First-principles data

Formula; Space group; Functional; me* (DOS) [m₀]; Conduction-band effective DOS at room temperature [per cm³]; CB1–CB2 separation within the CBM spin channel [eV]; mh* [m₀]; Valence-band density-of-states effective mass [m₀]; Effective valence band density of states (300 K) [per cm³]
MgCoPdO4; Imma; r²SCAN+U; 1.0; 2.6e+19; 0.00; 2.2; 5.7; 3.4e+20
MnInAlS4; Imma; DFT (r2SCAN); 0.34; 5e+18; 0.23; 0.97; 2.2; 8.3e+19